Formula, System, Functional, Remark, Result
H-terminated Si(111) (one H per surface Si atom), "etch step (*Si)SiH2Cl → *SiCl + SiH2(g) (SiH2 leaving), computational cell spanning 1.15 nm² in the surface plane", r2SCAN+rVV10, this method missed its lab check on desorption, energy of reaction to form the isolated products 2.96 eV
reaction TiCpCl3* → TiCpCl2* + Cl* on Al-terminated γ-TiAl(110), -, rev-vdW-DF2, this method puts whole depositions too far uphill, ΔE_rxn (species adsorbed separately) -0.86 eV
amorphous SiO₂ with 4.1×10¹⁴ OH/cm², "reaction O-H* + MoCl5 → O-MoCl4* + HCl at a full inhibitor layer of bis(dimethylamino)dimethylsilane (bound by SiMe2(NMe2)2 + H* → SiC4H12N* + C2H7N; 2.1 per nm²), cell footprint 1.45 nm²", HSE06-D3(BJ)//r2SCAN+rVV10, not checked against measurements; one patch of a glass that a learned potential made; the slab has a lower form, energy of the separated products relative to the separated reactants 0.25 eV
surface reaction RuO(C₆H₆)_ads → Ru(C₆H₆)_ads + O_ads on single-crystal Ru(10-11), -, RPBE//rev-vdW-DF2, this method puts whole depositions too far uphill, ΔE_rxn (species adsorbed separately) -0.09 eV
surface reaction CH₃CO_ads → CH₂CO_ads + H_ads on single-crystal Mo(110), -, rev-vdW-DF2, not checked against measurements, ΔE_rxn (species adsorbed separately) -0.22 eV
CHNH* → HCN* + H* on the Si-terminated Mo₅Si₃(110) surface, -, RPBE//rev-vdW-DF2, not checked against measurements, ΔE_rxn (species adsorbed separately) 0.20 eV
SiClF* → SiF* + Cl* on the Si-terminated tetragonal WSi₂(112) surface, -, optB88-vdW//rev-vdW-DF2, not checked against measurements; the surface itself rearranges, ΔE_rxn (species adsorbed separately) -0.07 eV
amorphous HfO₂ with 6.7×10¹⁴ OH/cm², "reaction C4H9S* + H2O → BuSH + OH* at a full inhibitor layer of butanethiol (bound by BuSH + OH* → C4H9S* + H2O; 3.3 per nm²), cell footprint 1.19 nm²", rev-vdW-DF2//r2SCAN+rVV10, r2SCAN+rVV10 missed its lab check on layers' densities and losses; one patch of a glass that a learned potential made, energy of the separated products relative to the separated reactants 0.25 eV